First-principles data

Task: estimate the r²SCAN result for ordered Sr0.5Ca0.5O (I41/amd, tetragonal) (+1.5% uniaxial strain along [110]).
Answer: lowest ω_opt(Γ) (< 0 if imaginary) 139.1 cm-1, relative permittivity ε_r (electronic contribution, averaged over directions) 3.522 and mean long-wavelength refractive index 1.877

Task: estimate the GGA-PBEsol result for Ba2Au2Sn (Immm, orthorhombic) (+3% biaxial strain in the (100) plane).
Answer: lowest ω_opt(Γ) (< 0 if imaginary) 49.05 cm-1

Task: estimate the PET-OMAD-S (machine-learned potential) result for copper cadmium germanium sulfide (I-42m, tetragonal).
Answer: lowest ω_opt(Γ) (< 0 if imaginary) 61.12 cm-1, directionally averaged lattice thermal conductivity κ_L at room temperature 5.190 W/mK, lattice contribution to the thermal conductivity normal to the c axis at room temperature 5.580 W/mK, lattice contribution to the c-axis thermal conductivity at room temperature 4.409 W/mK and orientation-averaged phonon thermal conductivity at room temperature for isotopically pure material 5.290 W/mK

Task: estimate the r²SCAN result for LaCuOTe (P4/nmm) (on the lattice of AcCuOTe).
Answer: lowest ω_opt(Γ) (< 0 if imaginary) -25.76 cm-1, relative permittivity ε_r (electronic contribution, averaged over directions) 7.946 and mean long-wavelength refractive index 2.819

Q: What does r²SCAN give for InAlSe2 (C2/c)?
A: The lowest ω_opt(Γ) (< 0 if imaginary) is 23.49 cm-1.

Task: estimate the optB88-vdW result for chalcopyrite cadmium germanium diphosphide (I-42d, tetragonal) (-1% uniaxial strain along [001]).
Answer: lowest ω_opt(Γ) (< 0 if imaginary) 59.65 cm-1

Task: estimate the MACE-MPA-0 (machine-learned potential) result for Na2MgSiTe4 (I-42m, tetragonal).
Answer: lowest ω_opt(Γ) (< 0 if imaginary) 51.67 cm-1

Q: What does SevenNet-0 (machine-learned potential) give for TiCu2Si (F-43m, cubic)?
A: The lowest ω_opt(Γ) (< 0 if imaginary) is 134.1 cm-1.

Task: estimate the HSE result for K2BaSnI6 (R3, rhombohedral) (-0.8% uniaxial strain along [11-20]).
Answer: lowest ω_opt(Γ) (< 0 if imaginary) 29.08 cm-1

Task: estimate the r²SCAN result for Cu2HgSnSTe3 (Cm) (at 3 GPa).
Answer: lowest ω_opt(Γ) (< 0 if imaginary) 32.51 cm-1

Q: What does MACE-MPA-0 (machine-learned potential) give for Mo4SnPN2 (P-6m2, hexagonal) (remark: doubtful: it relaxed to a cell whose proportions differ from the given one's by over 8%)?
A: The lowest ω_opt(Γ) (< 0 if imaginary) is 59.70 cm-1.

Q: What does r²SCAN give for YScF6 (Fm-3m, cubic)?
A: The lowest ω_opt(Γ) (< 0 if imaginary) is 12.62 cm-1, the relative permittivity ε_r (electronic contribution, averaged over directions) is 1.994, the mean long-wavelength refractive index is 1.412 and the birefringence Δn (n_e − n_o) is 0.000.

Q: What does HSE give for Cd2Mg3S2Te3 (R3m, rhombohedral) (+2% biaxial strain in the (0001) plane, other dimensions held)?
A: The lowest ω_opt(Γ) (< 0 if imaginary) is 26.44 cm-1.

Task: estimate the HSE result for WC-type zirconium monosulfide (P-6m2, hexagonal) (-1% biaxial strain in the (10-10) plane).
Answer: lowest ω_opt(Γ) (< 0 if imaginary) 330.4 cm-1

Task: estimate the MACE-MPA-0 (machine-learned potential) result for Ag2SnCdCl6 (R3, rhombohedral).
Answer: lowest ω_opt(Γ) (< 0 if imaginary) 31.54 cm-1

Task: estimate the r²SCAN result for PdAuZn (Cm, monoclinic) (-1.5% biaxial strain in the (001) plane).
Answer: lowest ω_opt(Γ) (< 0 if imaginary) 73.41 cm-1